When CuWS₄ [C2/c] is calculated with rev-vdW-DF2, the formation energy is -0.34 eV atom⁻¹.
When HfZrSnS₂Te₃Se [Cm] is calculated with DFT-PBEsol (remark: doubtful: it includes the strain energy of another functional's geometry), the formation energy is -0.82 eV atom⁻¹.
We ran DFT-PBEsol on Au₆Ag₅Sn [C2/m] and found that its formation energy is -0.05 eV atom⁻¹.
When Ni₆Co₄CuAl [Imm2] is calculated with DFT-PBEsol, the formation energy is -0.09 eV atom⁻¹.
We ran DFT-HSE06 on Ag₈SbAsP [C2] (remark: doubtful: it includes the strain energy of another functional's geometry) and found that its formation energy is 0.08 eV atom⁻¹.
We ran DFT-r2SCAN on Ba₃SrAu₄Sn₄ [C2/m] (remark: doubtful: it includes the strain energy of another functional's geometry) and found that its formation energy is -0.76 eV atom⁻¹.
We ran DFT-HSE06 on Sc₃Rh₂Ag [P4/mmm] (remark: doubtful: it includes the strain energy of another functional's geometry) and found that its formation energy is -0.93 eV atom⁻¹.
When HCoO2 [R-3m] is calculated with DFT-r2SCAN, the formation energy is -1.25 eV atom⁻¹.
When CrNi5 [Amm2] is calculated with BEEF-vdW (remark: doubtful: it includes the strain energy of another functional's geometry), the formation energy is 0.07 eV atom⁻¹.
When Hf₃Pd₄Si₄ [Immm] is calculated with rSCAN (remark: doubtful: it includes the strain energy of another functional's geometry), the formation energy is -0.86 eV atom⁻¹.
When BaSr₂Mg₂As₄ [C2/m] is calculated with vdW-DF3-opt2 (remark: doubtful: it includes the strain energy of another functional's geometry), the formation energy is -1.01 eV atom⁻¹.
We ran DFT-PBEsol on Cs₂Na₃Br₅ [C2/m] and found that its formation energy is -1.75 eV atom⁻¹.